Formula, System, Theory, Remark, Upward displacement of the F atom at 7.06 fs [angstrom], Upward displacement of the F atom at 15.05 fs [angstrom], Upward displacement of the F atom at 22.84 fs [angstrom], Upward displacement of the F atom at 33.9 fs [angstrom], Upward displacement of the F atom at 46.8 fs [angstrom]
initially clean Mo(100) surface with F at a coverage of 5.1 × 10¹⁴ cm⁻², "recoil ejection of F from the surface, outermost F atom with 2 F-Mo bonds to the surface, 6.045 eV recoil along the outward surface normal, 0.79 nm² cell, 0 K, single trajectory", r²SCAN molecular dynamics, the fragment may still share charge with the slab where its flight was stopped, 0.54, 1.07, 1.51, 2.04, 2.58